When Sr3CuFe2O8 (space group Pmmm, no. 47) is calculated with r2SCAN meta-GGA, the ΔH_f is -2.18 eV per atom. We ran r2SCAN meta-GGA on a random alloy of Mg0.938Cr0.062O (space group Fm-3m) and found that its ΔH_f is -2.88 eV per atom. When Ti8C2N3 (space group C2/m, no. 12) is calculated with r2SCAN meta-GGA, the ΔH_f is -1.32 eV per atom. We ran r2SCAN+U+rVV10 on PuVBr6 (space group C2/m) and found that its ΔH_f is -1.42 eV per atom. When a random solid solution of Mg0.375Zn0.625V2O4 (space group I41/a, no. 88) is calculated with r2SCAN+U, the ΔH_f is -2.48 eV per atom. When a random solid solution of Ba4Nb0.25Ta1.75O9 (space group P63/m, no. 176) is calculated with r2SCAN meta-GGA, the ΔH_f is -3.22 eV per atom. We ran r2SCAN meta-GGA on a random alloy of Bi2O2.25S0.75 (space group P21/c) (remark: The cell didn't keep the structure that is given, since its atoms moved up to 1.2 Å from their sites, so its values are those of a distorted form) and found that its ΔH_f is -1.00 eV per atom. When a random solid solution of Sc3InN0.25C0.75 (space group Pm-3m, no. 221) is calculated with r2SCAN meta-GGA, the ΔH_f is -0.93 eV per atom. We ran r2SCAN+rVV10 on RbTl2IrBr8 (space group P2/m) and found that its ΔH_f is -0.77 eV per atom. When CaBe2Ge2-type LaNi2As2 is calculated with r2SCAN meta-GGA, the ΔH_f is -0.93 eV per atom. We ran r2SCAN meta-GGA on a random solid solution of Zn0.125Cd0.875GeP2 (space group I-42d, no. 122) and found that its ΔH_f is -0.18 eV per atom. We ran r2SCAN meta-GGA on a random alloy of Co0.25Cr0.75Si (space group P213) and found that its ΔH_f is -0.21 eV per atom. When InMoO4 (space group P21/c) is calculated with r2SCAN+U, the ΔH_f is -1.95 eV per atom. When Ca2SeBr2 (space group P-3m1, no. 164) is calculated with r2SCAN+rVV10, the ΔH_f is -2.31 eV per atom. When a random solid solution of SnTe0.75Se0.25 (space group Pnma, no. 62) is calculated with r2SCAN+rVV10, the ΔH_f is -0.31 eV per atom. We ran r2SCAN meta-GGA on a random alloy of Ta0.5V1.5O5 (space group C2/c) and found that its ΔH_f is -2.58 eV per atom.